DFT results

When an O atom (bonded to 1 Ga and 4 Zn; 2.67 Å from the defect) at interstitial H (charge -1; as H on metal; nearest metals Zn at 1.6 Å, Zn at 1.7 Å, Ga at 2.5 Å, Zn at 2.5 Å and Ga at 3.0 Å) in amorphous multicomponent oxide with In, Ga and Zn cations in a mole ratio of 2:1:3 is calculated with r2SCAN (remark: such values missed their lab check; a learned potential made the glass; usually not the lowest form at this charge), the quadrupole coupling C_Q of ¹⁷O is -1.05 MHz and the field-gradient asymmetry η is 0.45.

We ran r2SCAN on a Ge dangling bond (backed by three O) with As in place of the Ge near the interface of GeO2 on Ge(001) (3.6 Å into the amorphous GeO2 from interface 2) (remark: one site in one model; shallow levels aren't counted) and found that its stable charge across the gap of Ge is 0.00 e.